{"formula": "Ru(acac)3 adsorbed on Ru(0001) precovered with 5.7 NH per nm²", "case": "1.59 nm² cell, acac: acetylacetonate", "xc": "rev-vdW-DF2", "nearest-neighbour O_ads–Ru_surf distance [Å]": 2.12, "nearest-neighbour C_ads–Ru_surf distance [Å]": 2.21, "maximum C-C bond length within the adsorbate [Å]": 1.52, "longest intra-adsorbate Ru-O bond length [Å]": 2.06, "longest intra-adsorbate C-O bond length [Å]": 1.41}